| formula | system | functional | remark | result |
|---|---|---|---|---|
| reaction iPr-dad* → 2 CH3CH(CH3)NCH* on Al/Co-terminated CoAl(110) | iPr-dad: 1,4-diisopropyl-1,4-diazabutadiene | r²SCAN+rVV10//rev-vdW-DF2 | the same calculation in rev-vdW-DF2 missed its lab check; the slab's lower magnetic state isn't used | activation barrier relative to the adsorbed reactant 0.28 eV; transition-state energy relative to the gas-phase reactant -3.30 eV |
| the reaction AlClI* → AlCl* + I* on Al/Ir-terminated IrAl(110) | - | r²SCAN+rVV10//rev-vdW-DF2 | the same calculation in rev-vdW-DF2 missed its lab check; DFT didn't follow the whole path | activation barrier relative to the adsorbed reactant 0.10 eV |
| reaction Cu(dmap)* → Cu(CH3N(CH3)CH2C(CH3)O)* + H* on Cu(111) | dmap: 1-dimethylamino-2-propoxide | optB88-vdW//rev-vdW-DF2 | the same calculation in rev-vdW-DF2 missed its lab check; the barrier may be too low, as DFT didn't follow the whole path | activation barrier relative to the adsorbed reactant 1.29 eV |
| decomposition of surface-bound CH3C(C)C(CH2)(CH3)O to surface-bound CH3C(C)C(CH)(CH3)O and hydrogen adatom on Ru(0001) | - | optB88-vdW//rev-vdW-DF2 | the same calculation in rev-vdW-DF2 missed its lab check | activation barrier relative to the adsorbed reactant 0.64 eV |
| the reaction Mo((CH3)3CN)(N(CH3)2)2* → Mo(N(CH3)2)2* + (CH3)3CN* on Si-terminated Mo3Si(110) | - | optB88-vdW//rev-vdW-DF2 | the same calculation in rev-vdW-DF2 missed its lab check | activation barrier relative to the adsorbed reactant 0.85 eV |
| surface reaction Al(CH3)Cl_ads → Al(CH3)_ads + Cl_ads on Al3Sc(111), Al/Sc termination | - | RPBE//rev-vdW-DF2 | - | activation barrier relative to the adsorbed reactant 0.16 eV |
| the reaction cyclo[C(CHCH3)CHCHCHCH]* → cyclo[C(CCH3)CHCHCHCH]* + H* on Al/Ni-terminated NiAl(110) | - | r²SCAN+rVV10//rev-vdW-DF2 | the same calculation in rev-vdW-DF2 missed its lab check | activation barrier relative to the adsorbed reactant 1.10 eV; transition-state energy relative to the gas-phase reactant -0.51 eV |
| dissociation of adsorbed Rh(CH2CHCH2)2 into adsorbed Rh(CH2CHCH2)(CH2CHCH) and an adsorbed H atom on Si-terminated MnP-type RhSi(011) (axes b < a < c) | - | RPBE//rev-vdW-DF2 | - | activation barrier relative to the adsorbed reactant 0.90 eV |
| Ta(CH3)3(a) → Ta(CH3)2(a) + CH3(a) at the Si-terminated TaSi2(10-12) surface | - | optB88-vdW//rev-vdW-DF2 | the same calculation in rev-vdW-DF2 missed its lab check; the surface itself rearranges | activation barrier relative to the adsorbed reactant 0.46 eV |
| splitting of chemisorbed CH3CH2C into adsorbed CH3CHC and a hydrogen adatom on Al-terminated θ-CuAl2(001) | - | RPBE//rev-vdW-DF2 | the surface itself rearranges | activation barrier relative to the adsorbed reactant 1.27 eV |
| reaction Hhfac* → hfac* + H* on Rh(211) | Hhfac: hexafluoroacetylacetone (enol), hfac: hexafluoroacetylacetonate | RPBE//rev-vdW-DF2 | - | activation barrier relative to the adsorbed reactant 1.03 eV; transition-state energy relative to the gas-phase reactant 0.61 eV |
| formation of SiHCH3* and H* from adsorbed SiH2CH3 on (010)-oriented ScSi with Sc/Si surface termination (Miller indices for c < a < b) | - | r²SCAN+rVV10//rev-vdW-DF2 | the same calculation in rev-vdW-DF2 missed its lab check; the program warned about an electronic state | activation barrier relative to the adsorbed reactant 0.33 eV |
| the reaction Me-amd* → CH3NC(CH3)NCH2* + H* on Ru/Si-terminated CsCl-type RuSi(110) | Me-amd: N,N'-dimethylacetamidinate | optB88-vdW//rev-vdW-DF2 | the same calculation in rev-vdW-DF2 missed its lab check | activation barrier relative to the adsorbed reactant 1.13 eV |
| cleavage of chlorine from surface-bound SiCl3OCH(CH3)2, with SiCl2OCH(CH3)2 and Cl both staying adsorbed, on C54-TiSi2(111) terminated by silicon | - | RPBE//rev-vdW-DF2 | the reactant is unbound in this method, so this means little | activation barrier relative to the adsorbed reactant 0.97 eV |
| reaction Al(CH3)(Cp)* → Al(Cp)* + CH3* on Al-terminated γ-TiAl(110) | - | r²SCAN+rVV10//rev-vdW-DF2 | the same calculation in rev-vdW-DF2 missed its lab check; the slab's lower magnetic state isn't used | activation barrier relative to the adsorbed reactant 0.09 eV |
| the reaction MoO(NH2)Cl* → MoOCl* + NH2* on Mo/N-terminated β-Mo2N(001) | - | r²SCAN+rVV10//rev-vdW-DF2 | the same calculation in rev-vdW-DF2 missed its lab check | activation barrier relative to the adsorbed reactant 0.72 eV |